At the PBEsol level, Ti₃WC₄ (101̄0) (space group P6₃/mmc) shows a surface energy of 2.7 J m⁻².
According to r2SCAN+rVV10, CuInSi₂P₄ (110) (space group I4̄2m) (remark: may be polar) has a surface energy of 1.0 J m⁻².
At the r2SCAN level, the (211) surface of zinc-blende CdTe (space group F-43m) shows a surface energy of 0.4 J m⁻².
According to r2SCAN+rVV10, CaPbS₂ (100) (space group I4₁/amd) has a surface energy of 0.4 J m⁻².
At the r2SCAN level, Ta₆In₃C₄ (0001) (space group P6̄m2) shows a surface energy of 1.0 J m⁻².
According to r2SCAN+rVV10, Sc₂TeSe₂ (0001) (space group R3̄m) has a surface energy of 0.1 J m⁻².
At the r2SCAN level, half-Heusler ScAuSn (110) shows a surface energy of 1.4 J m⁻².
According to r2SCAN, L21 Fe₂TiSi (311) (no spin) has a surface energy of 3.7 J m⁻².
According to r2SCAN, the (001) surface of LiZn5Ti12O30 (space group Cm) (remark: may be polar) has a surface energy of 1.0 J m⁻².
According to r2SCAN+rVV10, Mg₂SI₂ (0001) (space group P3̄m1) has a surface energy of 0.1 J m⁻².
At the r2SCAN level, LaYMgO₄ (103) (space group I4mm) (remark: may be polar) shows a surface energy of 1.4 J m⁻².
At the r2SCAN+rVV10 level, the (10-1) surface of KNbSe2 (space group P21/m) shows a surface energy of 0.3 J m⁻².
At the LDA level, the (110) surface of ZrIrHg (space group Cmcm) shows a surface energy of 1.8 J m⁻².
According to r2SCAN+rVV10, KY₂SbTe₂ (011̄2) (space group P3̄m1) has a surface energy of 0.5 J m⁻².
According to r2SCAN, MgHf(BO₃)₂ (011̄2) (space group R3̄) (another cut) (remark: may be polar) has a surface energy of 3.1 J m⁻².
According to r2SCAN, Sr₄In₂N (001) (space group I4₁/amd) has a surface energy of 0.7 J m⁻².
According to r2SCAN, the (11-23) surface of BaSr2Mg2Cu2As2P2 (space group P-3) has a surface energy of 0.7 J m⁻².
According to PBEsol, Pt₄Ge₂SiB (101̄) (space group P2₁) has a surface energy of 1.1 J m⁻².
At the r2SCAN level, Sr₃GeO (112̄1) (space group P6₃/mmc) shows a surface energy of 0.7 J m⁻².
According to r2SCAN, PrNiSn₃ (131) (space group Cmmm) (no spin) has a surface energy of 0.9 J m⁻².
At the r2SCAN level, WRu₂Ir (221) (space group P4/mmm) shows a surface energy of 3.1 J m⁻².
According to r2SCAN, defect chalcopyrite mercury gallium sulfide (101) (space group I4̄) has a surface energy of 0.5 J m⁻².
According to r2SCAN+rVV10, K₃As₂ (001) (space group P2₁) has a surface energy of 0.2 J m⁻².
At the r2SCAN level, the (001) surface of W2MoSn (space group P4/nmm) shows a surface energy of 0.3 J m⁻².